First-principles data

crystal & symmetry & system & method & remark & result \\
\hline
Pd-In compound Pd2In3 & P-3m1, no. 164 & thallium substituting for indium (Tl(In)) (11-fold site), 1/27 substitution & r2SCAN+SOC & - & electronic density of states near the Fermi level (within about 0.4 eV) 0.258 states/eV per atom \\
Co-Pd compound CoPd5 & Cmmm, no. 65 & (100) face, 7.6 Å slab & HSE03 & doubtful: it includes the strain energy of another functional's geometry & E_surf 1.52 J/m2 \\
YRu4P2 & P42/mnm & - & PET-MAD-S 1.6 (machine-learned potential) & - & lowest q = 0 optical phonon frequency ν_opt (minus sign if imaginary) 20.58 cm-1 \\
MgAg2GeO4 & I-4 & - & GGA-PBEsol & - & volume per atom 13.6 A^3/atom \\
Cu-Al compound Cu2Al3 & P-3m1, no. 164 & (11-20) face, 8.2 Å slab & MS-B86bl & doubtful: it includes the strain energy of another functional's geometry & E_surf 1.03 J/m2 \\
sodium hafnium zirconium oxide (NaHfZr2O6) & Cm, no. 8 & - & r²SCAN & - & formation energy -3.35 eV atom⁻¹ \\
ordered YCu2Ga0.5Al1.5 & P-4m2, no. 115 & germanium substituting for gallium (Ge(Ga)), 1/4 substitution & r²SCAN & - & substitution energy -0.04 eV \\
Zr3CoPtNiAl3 & P3 & neutral Al-on-Zr antisite, 27-atom cell, from the pure elements & HSE & doubtful: it includes the strain energy of another functional's geometry & defect formation energy 1.18 eV \\
calcium lead selenide (CaPb4Se5) & I4/m, no. 87 & - & HSE & - & volume per atom 28.8 A^3/atom \\
normal spinel Al2MgO4 & - & germanium substituting for aluminum (Ge(Al)), 1/16 substitution & r2SCAN+rVV10 & - & calculated largest E_g near the Fermi energy 3.894 eV; calculated HOMO-LUMO gap 0.427 eV \\
Zr-Au-Al compound ZrAu2Al2 & P4/nmm, no. 129 & (100) face, 4.1 Å slab & HISS & - & calculated E_g 0.00 eV \\
Pd2NiTe6 & P-31m & (10-10) surface, 11.9 Å film & PET-OMat-S (machine-learned potential) & - & E_surf 0.52 J/m2 \\
iridium platinum germanide (IrPtGe) & F-43m, no. 216 & copper substituting for platinum (Cu(Pt)), 1/8 substitution & GGA-PBEsol & - & electronic density of states near the Fermi level (within about 0.4 eV) 0.331 states/eV per atom \\
Ta2Nb2RuCo7 & C2/m & Pt substituting for Co (site 3 of 4), 1 in 21 & GGA-PBEsol & - & length of lattice vector a 8.354 Å; cell length b 4.733 Å; length of lattice vector c 8.201 Å; ⟨d⟩ from the doped site to its 6 NNs 2.469 Å; volume change per atom 1.342 % \\
barium indium telluride (BaIn2Te4) & P4/nbm, no. 125 & (101) face, 8.1 Å slab & r2SCAN+D4 & - & calculated E_g 1.39 eV \\
Ti2Fe3Pt4 & C2/m & (001) surface, 23.0 Å film & r²SCAN & doubtful & electronic density of states near the Fermi level (within about 0.2 eV) 0.653 states/eV per atom; DOS spin polarization near E_F -22.76 %; maximum spin magnetic moment on a single atom 3.338 Bohr magnetons \\
Y-Rh-Pd-In compound Y2Rh3PdIn2 & P3m1, no. 156 & neutral indium antisite on the palladium site (In(Pd)), 32-atom host supercell, chemical potentials taken from the elemental phases & r²SCAN & - & defect formation energy 0.44 eV \\
Cu2ZnSnS4 & Pmn21 & In substituting for Sn, 1 in 4 & HSE & - & calculated HOMO-LUMO gap 0.000 eV \\
ordered InAs0.4Sb0.6 & R-3m, no. 166 & (11-20) face, 6.1 Å slab & r²SCAN & doubtful: it includes the strain energy of another functional's geometry & E_surf 0.48 J/m2 \\
Nb5W4 & I4/mmm & Hf substituting for Nb (8-fold site), 1 in 15 & r²SCAN & - & substitution energy 0.35 eV \\
rubidium calcium antimonide (RbCaSb) & - & (100)-oriented film, ~11 Å thick, outermost Ca replaced by Ba & HSEsol & - & CBM depth below vacuum 1.53 eV \\
tantalum gallium nitride (Ta3Ga2N) & P4132, no. 213 & (001) face, 7.0 Å slab & HSE03 & - & electronic density of states near the Fermi level (within about 0.2 eV) 0.398 states/eV per atom \\
Y2Pd2Ga & P4/mbm & - & PET-OMAD-S (machine-learned potential) & without LO-TO splitting & highest phonon wavenumber at q = 0 (without LO–TO splitting) 198 cm-1 \\
ordered Mg0.5Cd0.25Hg0.25Te & P3m1, no. 156 & - & HISS & - & calculated smallest direct gap 1.622 eV; harmonic mean of the directional hole effective masses 0.277 mₑ \\